Simulation summary

Within r2SCAN-D4/SMD//B3LYP-D4 with no outer waters and a literature proton hydration energy, the ionic dissociation of C₅H₂F₆O₂ in liquid H2O yielding C₅HF₆O₂⁻ + H⁺ (ligand, in any protonation state: hexafluoroacetylacetonate) (remark: the same calculation in ωB97M-V/SMD missed its lab check; the method's mean absolute error on like measurements is 3.4 log units) is found to have a pKa value at 25 °C of 0.3. CHCHO* + O* → CHCO* + OH* on Rh(211) was studied in harmonic transition-state theory on optB88-vdW//rev-vdW-DF2 (remark: the same calculation in rev-vdW-DF2 missed its lab check on barriers), where its log10 of the site-normalized forward rate constant in s⁻¹ at unit coverages, 200 °C equals -1.9, its log10 of the site-normalized forward rate constant in s⁻¹ at unit coverages, 300 °C equals 0.7, its log10 of the site-normalized forward rate constant in s⁻¹ at unit coverages, 400 °C equals 2.5 and its log10 of the reverse rate constant in s⁻¹ at 300 °C, per site at unit coverages equals -4.8. Within rev-vdW-DF2, the reaction Ru(CH3)Cp(CO)2* → Ru(CH2)Cp(CO)2* + H* on Ru(0001) (remark: this method missed its lab check; it probably has a faster way to split) is found to have an activation barrier relative to the adsorbed reactant of 0.31 eV and an apparent activation energy relative to the gas-phase reactant of -2.52 eV. A surface O atom (bonded to 2 Sn, and to Mo of the adsorbate; 0.1 Å below the adsorbate-free surface's top heavy atom) beside the adsorbed product of the step MoO2Cl2 → MoO2Cl* + Cl* on bare r-SnO₂(110) (rutile phase) (0.78 nm⁻² coverage) was studied in PBEsol ΔSCF on r2SCAN+rVV10 geometries (remark: its lab check passed, but had no case like this; the product may have lower forms), where its BE(O 1s) relative to E_vac of the surface prior to adsorption (single-line experimental calibration) equals 537.17 eV and its XPS chemical shift of O 1s from the substrate component equals 0.34 eV.